Computed values

DFT (r2SCAN) run on hexagonal cadmium sulfide in #186, wurtzite-type, sheared along [-12-10] on (10-10) with the remaining stresses relaxed to zero finished: min. Cd-S distance at max. stress (neighbors defined at zero strain) = 2.53 Å, d_max(Cd–S) at peak stress over pairs that are neighbors at zero strain = 2.59 Å